Task: estimate the r2SCAN+SOC result for a (001)-oriented surface of TaAlB [#63] (4.6 Å film) (remark: doubtful: it includes the strain energy of another functional's geometry).
Answer: surface energy 2.61 J/m²

Task: estimate the hybrid DFT (HSE06) result for a (110)-oriented surface of LaNi₂GeSb [#129] (8.6 Å film) (remark: doubtful: it includes the strain energy of another functional's geometry).
Answer: surface energy 1.24 J/m²

Task: estimate the MACE-MPA-0 (machine-learned potential) result for a (112̄0)-oriented surface of NiAgAl₃ [#160] (8.5 Å film).
Answer: surface energy 1.04 J/m²

Q: What does DFT-LDA give for a (110)-oriented surface of Cu₂ZrS₃ [#12] (10.9 Å film) (remark: doubtful: it includes the strain energy of another functional's geometry)?
A: The surface energy is 0.73 J/m².